Calculated properties

orthorhombic ordered TlTe₀.₅S₁.₅ (space group Pnma, #62) (at a temperature of 300 K) was studied in r²SCAN+rVV10, where its lattice thermal conductivity within one 100 nm grain (a) equals 0.51 W/(m K), its lattice thermal conductivity within one 100 nm grain (b) equals 0.49 W/(m K) and its lattice thermal conductivity within one 100 nm grain (c) equals 0.56 W/(m K). Within r²SCAN+U, tetragonal MgNiO₂ (space group I4₁/amd, #141) (at a temperature of 300 K) is found to have a lattice thermal conductivity within one 100 nm grain (a) of 13 W/(m K), a lattice thermal conductivity within one 100 nm grain (b) of 13 W/(m K) and a lattice thermal conductivity within one 100 nm grain (c) of 12 W/(m K). Within r2SCAN, Tb3ONSe2 (space group C2/m) (at 600 K) is found to have a lattice thermal conductivity within one 100 nm grain (a) of 1.4 W/(m K), a lattice thermal conductivity within one 100 nm grain (b) of 2.5 W/(m K) and a lattice thermal conductivity within one 100 nm grain (c) of 1.2 W/(m K). Within r2SCAN, NaAlSi₂O₆ jadeite (at a temperature of 600 K) is found to have a lattice thermal conductivity within one 100 nm grain (a) of 3.3 W/(m K), a lattice thermal conductivity within one 100 nm grain (b) of 3.5 W/(m K) and a lattice thermal conductivity within one 100 nm grain (c) of 5.2 W/(m K). trigonal In₂Ga₄O₉ (space group P3̄c1, #165) (at a temperature of 600 K) was studied in r2SCAN, where its lattice thermal conductivity within one 100 nm grain (a) equals 2.9 W/(m K), its lattice thermal conductivity within one 100 nm grain (b) equals 2.9 W/(m K) and its lattice thermal conductivity within one 100 nm grain (c) equals 3.2 W/(m K). Within r2SCAN, Ca3C3Se (space group P1) (at 300 K) is found to have a lattice thermal conductivity within one 100 nm grain (a) of 2.6 W/(m K), a lattice thermal conductivity within one 100 nm grain (b) of 2.2 W/(m K) and a lattice thermal conductivity within one 100 nm grain (c) of 2.3 W/(m K). Within r2SCAN, monoclinic SrGeN₂ (space group C2/c, #15) (at a temperature of 600 K) is found to have a lattice thermal conductivity within one 100 nm grain (a) of 1.9 W/(m K), a lattice thermal conductivity within one 100 nm grain (b) of 1.9 W/(m K) and a lattice thermal conductivity within one 100 nm grain (c) of 1.1 W/(m K). Within r²SCAN+rVV10, tetragonal Cu₂WS₄ (space group P4̄2m, #111) (at a temperature of 600 K) is found to have a lattice thermal conductivity within one 100 nm grain (a) of 3.5 W/(m K), a lattice thermal conductivity within one 100 nm grain (b) of 3.5 W/(m K) and a lattice thermal conductivity within one 100 nm grain (c) of 0.59 W/(m K). rhombohedral MgMnF₆ (space group R3̄, #148) (at a temperature of 300 K) was studied in r²SCAN+U, where its lattice thermal conductivity within one 100 nm grain (a) equals 5.8 W/(m K), its lattice thermal conductivity within one 100 nm grain (b) equals 5.8 W/(m K) and its lattice thermal conductivity within one 100 nm grain (c) equals 7.4 W/(m K). hexagonal RbGa₃(SeO₃)₂F₆ (space group P6₃mc, #186) (at a temperature of 300 K) was studied in r2SCAN, where its lattice thermal conductivity within one 100 nm grain (a) equals 1.6 W/(m K), its lattice thermal conductivity within one 100 nm grain (b) equals 1.6 W/(m K) and its lattice thermal conductivity within one 100 nm grain (c) equals 0.60 W/(m K). Within r2SCAN, KSi (space group I41/acd) (at 300 K) is found to have a lattice thermal conductivity within one 100 nm grain (a) of 0.62 W/(m K), a lattice thermal conductivity within one 100 nm grain (b) of 0.62 W/(m K) and a lattice thermal conductivity within one 100 nm grain (c) of 0.55 W/(m K). monoclinic Mg₃TeSe₂ (space group Cc, #9) (at a temperature of 300 K) was studied in r²SCAN+rVV10, where its lattice thermal conductivity within one 100 nm grain (a) equals 4.9 W/(m K), its lattice thermal conductivity within one 100 nm grain (b) equals 4.2 W/(m K) and its lattice thermal conductivity within one 100 nm grain (c) equals 5.1 W/(m K).